crystal & system & theory & core-level Pd 3d5/2 binding energy (from the Fermi level, calibrated to one measured line) [eV] & core-level Pd 3d5/2 binding-energy shift (relative to the substrate's own line) [eV] & initial-state part of the Pd 3d5/2 shift (relative to the substrate's own line) [eV] & final-state (screening) part of the Pd 3d5/2 shift (relative to the substrate's own line) [eV] \\
\hline
clean Pd(111) & surface Pd atom (bonded to 9 Pd; level with the surface's top heavy atom; one of 16 alike) & r2SCAN ΔSCF on r2SCAN+rVV10 geometries & 334.83 & -0.26 & -0.41 & 0.15 \\